Simulation summary

Crystal & Space group & Case & Method & Computed energy band gap [eV] \\
\hline
GeHf2O6 & C222 & at 1 GPa & DFT (PBEsol) & 4.46 \\